Simulation summary

At the LAK with a full core hole on r²SCAN geometries level, the mean spectrum of 8 random O atoms in amorphous InGaZnO_x (In/Ga/Zn molar ratio 10/1/1) (defect-free quenched configuration #3, spectral broadening 1 eV, measured ZnO peak used as the energy calibration standard) (remark: not checked against measurements; a learned potential made the glass) shows a cross section at the 1st of 3 maxima in the O K-edge NEXAFS spectrum of 0.78 Mb, a σ$_{peak}$ (O K-edge, 2nd of 3 peaks) of 0.81 Mb and a σ$_{peak}$ (O K-edge XAS, peak 3 of 3) of 0.66 Mb.

According to transition-state theory on HSE06-D3(BJ)//r²SCAN+rVV10, the reaction O-H* + MoOF4 → O-MoOF3* + HF at a full inhibitor layer of acetic acid (bound by AcOH + OH* → C2H3O2* + H2O; 3.4 per nm²) on non-crystalline SiO$_2$ with 4.1 surface OH groups per square nanometer (A = 1.45 nm², P = 10 Pa) (remark: not checked against measurements; one patch of a glass that a learned potential made; the slab has a lower form; with estimated vibrations) has a log10 of the net rate per site in s⁻¹ at 250 °C, ignoring competing reactions of -9.8, a log10 of the net rate per site in s⁻¹ at 400 °C, ignoring competing reactions of -7.8 and a log10 of the net rate per site in s⁻¹ at 550 °C, ignoring competing reactions of -6.5.

According to ωB97M-V//ωB97X-D3(BJ), the gas-phase dissociative electron attachment e⁻ + AlMe(O2CH) → Al(O2CH) + CH3⁻ (remark: not checked against measurements) has a thermochemical onset at 0 K of 1.64 eV.

At the scalar-relativistic LDA level, the vanadium–cesium neutral-atom pair in isolation (most stable electronic state found, E = 0 for the dissociated atoms) (remark: not checked against measurements) shows an interaction energy at a separation of 0.3 Å of 7951.1 eV, an interaction energy at a separation of 0.35 Å of 5375.6 eV, an interaction energy at a separation of 0.4 Å of 3788.9 eV, an interaction energy at a separation of 0.45 Å of 2745.7 eV, an interaction energy at a separation of 0.5 Å of 1998.6 eV and an interaction energy at a separation of 0.6 Å of 1086.6 eV.

At the r²SCAN+rVV10 level, m-ZrO$_2$ (space group P21/c) with substitutional Ga at 6.25% of cation sites and F at 3.12% of anion sites (no applied stress, one SQS realization with cell contents Zr$_{30}$Ga$_2$O$_{62}$F$_2$) shows an average AIM (Bader) charge of Ga of 2.03 e, an average AIM (Bader) charge of Zr of 2.68 e, an average AIM (Bader) charge of O of -1.34 e and an average AIM (Bader) charge of F of -0.80 e.

According to PBE0-D3(BJ)//ωB97X-D3(BJ), the gas-phase dissociation AsH2(tBu) → AsH2 + tBu (remark: not checked against measurements) has an energy required to break the bond at T = 0 K of 2.28 eV.

According to PBE0-D3(BJ), the gas-phase reaction SnMe3(NEtMe) → SnMe3(NHMe) + C2H4 (remark: not checked against measurements) has a ΔH(298 K) of reaction of 92.1 kJ/mol and a ΔS of reaction at T = 298 K and p = 1 bar of 176 J/(mol K).

At the DFT (r2SCAN) level, HfO$_2$:Ti (Pca2₁, Ti on 6.25% of cation sites) (biaxially strained (-3%) (111) film, single Hf$_{30}$Ti$_2$O$_{64}$ SQS, coherent polarization reversal through the tetragonal structure) (remark: the same calculation in r2SCAN+rVV10 missed its lab check; real films switch at far lower fields) shows a forward intrinsic coercive field (maximum-slope estimate from the switching path) of 9.4 MV/cm and a theoretical intrinsic coercivity from the steepest slope of the polarization-reversal path, backward of 14.3 MV/cm.